First-principles data

O-substituted N site in an a-Ta2O5 layer stack contacted by TiN(001) electrodes, in the electrode's outer plane at interface 1, at a site bonded to 1 Ta + 5 Ti, 8.6×10¹³ per cm²
functional: PBEsol
remark: one site in one model; the oxide holds a little charge at the Fermi level; only its sign was checked against measurements
electron Schottky barrier shift (positive if the effective work function rises): -0.13 eV

hydrogen interstitial (H_i) in the vicinity of the Si(001)–SiO2 interface (structural model 2), 0.4 Å into the Si from interface 2, bonded to 2 Si at charge +1, bonded to 1 Si at charge -1
functional: HSE06
remark: one site in one model; its depth differs with its charge
net spin magnetic moment in charge state +1: 0.00 Bohr magnetons
minimum bond length at the H atom (H–Si bond), charge state +1: 1.577 Å
intrinsic atomic orbital (IAO) partial charge of H in charge state +1: -0.13 e

wurtzite CdS (P63mc), interstitial Cr, in the growth that favours it most, with chemical potentials relative to the elements of -0.45 eV for Cr
functional: r2SCAN+rVV10 with HSE06 band edges
remark: a lower state may be missing; not checked against measurements
charge-state +2 formation energy (E_F at the VB maximum): -0.92 eV
charge-state +1 formation energy (E_F at the VB maximum): 0.26 eV
defect formation energy with E_F halfway between the VBM and CBM: 1.31 eV

intermediate in the aqueous oxidation of the Ge-Si bond of GeH3-SiH3 (a cluster model of SiGe) by H2O2, 3 further explicit waters, etchant at 1 mol/L, multistep oxidation; at this point: with the bond whole
functional: ωB97M-V/SMD//B3LYP-D4
Ge(central)–Si(leaving) Wiberg index: 0.93
intrinsic atomic orbital (IAO) charge on the Ge center: 0.16 e
IAO partial charge of the leaving silicon atom: 0.54 e

α-quartz SiO2 (P3221), Nb on Si's site, net spin 2 μB at charge -1 and 1 μB at charge -2
functional: HISS
remark: one vibration describes it poorly; such values missed their lab check
Huang–Rhys factor for lattice relaxation after the charge-state change -2 → -1, evaluated in charge state -1: 81
effective phonon energy ħΩ in charge state -1, along the -1/-2 configuration coordinate: 46 meV
effective phonon energy ħΩ in charge state -2, along the -1/-2 configuration coordinate: 43 meV
luminescence band width at 0 K for capture of a hole by the defect with charge -2: 0.56 eV

the aqueous conversion of [Zn(C2H4NO2)(H2O)4]⁺ (octahedral, singlet, ligand bound by 1 amine N and 1 carboxyl O) to [Zn(C2H4NO2)(H2O)2]⁺ (tetrahedral, singlet, ligand bound by 1 amine N and 1 carboxyl O), balanced by liquid water; ligand, in any protonation state: glycinate
functional: PBE0-D3(BJ)/SMD//B3LYP-D4 with no outer waters
remark: not checked against measurements
standard ΔG at 25 °C: 12.2 kJ/mol

Ga-substitutional Mg in freestanding ML GaSe
functional: r2SCAN+rVV10
remark: a lower bound, as the guest's own compounds aren't counted; not checked against measurements
E_f(q = 0), Ga-rich, μ_Mg = μ(hcp Mg): 0.20 eV
E_f(q = 0), Se-rich, μ_Mg = μ(hcp Mg): -1.06 eV

CH3CC* → CH3C* + C* on Ir(111)
functional: harmonic transition-state theory on optB88-vdW//rev-vdW-DF2
remark: the same calculation in rev-vdW-DF2 missed its lab check on barriers; the saddle has no imaginary mode on a rigid slab; the barrier may be too low, as DFT didn't follow the whole path
log₁₀ of the forward rate constant k_f (s⁻¹) at 200 °C: 5.0
log₁₀ of the forward rate constant k_f (s⁻¹) at 300 °C: 6.4
log₁₀ of the forward rate constant k_f (s⁻¹) at 400 °C: 7.3
log10(k_rev/s⁻¹) at 300 °C, per site at unit coverages: 0.4